Compound  Space group  measured  Functional  Remark  ΔEf [eV atom⁻¹]
monoclinic PtNiGeSi  Pm  -  WC  -  -0.5
trigonal WReS2Se2  P3m1  -  DFT-PBE  doubtful: it includes the strain energy of another functional's geometry  -0.4
Cs2BrI  P4/mmm  -  PET-MAD-S 1.6 (machine-learned potential)  -  -2.0
cubic HS  F-43m  -  PET-OMat-S (machine-learned potential)  doubtful: it includes the strain energy of another functional's geometry  0.9
monoclinic In2Ga3AlP6  Cm  -  DFT-PBEsol  -  -0.1
hexagonal Rb2CdHfS4  P-6m2  -  SCAN  doubtful: it includes the strain energy of another functional's geometry  -1.0
rhombohedral PbIn2ZrO6  R32  -  DFT-r2SCAN  -  -2.0
willemite-II silicon nitride  I-43d  Si3N4 (β, P63): formation enthalpy = -1.226 eV/atom  vdW-DF  -  -1.1